{"formula": "isolated Re⁰–Ir⁰ atom pair", "case": "lowest electronic state found, positive when Ir carries the partial positive charge", "xc": "scalar-relativistic r2SCAN", "dipole moment μ at an interatomic distance of 1.6 Å [D]": -0.25, "dipole moment μ at an interatomic distance of 1.8 Å [D]": -0.59, "dipole moment μ at an interatomic distance of 2 Å [D]": -1.27}
{"formula": "gaseous Ta(CH3O)4(SiH3)", "xc": "ωB97X-D3(BJ)", "electric dipole moment [D]": 2.35}